Computed values

crystal	symmetry	method	DOS within ~0.4 eV of EF [states/eV per atom]	frequency of the highest optical mode at Γ in the computed cell [cm⁻¹]	Y2ZrP3–Lu2ZrP3 mixing energy (I4/mmm endmembers as reference) [meV per atom]
YLuZrP3	No. 63	r²SCAN	0.258	336.7	4.225